crystal  symmetry  system  functional  remark  result
tetragonal Ti₆Ga₂C  P4/mmm  tantalum at the titanium position (Ta_Ti) (12-fold site), 1 in 24  HSE06  doubtful: it includes the strain energy of another functional's geometry  substitution energy 0.18 eV
monoclinic TiSn₄S₈Se₂  C2/m  free-standing 2D crystal, 1 layer  LDA  doubtful: it includes the strain energy of another functional's geometry  energy of formation -0.59 eV/atom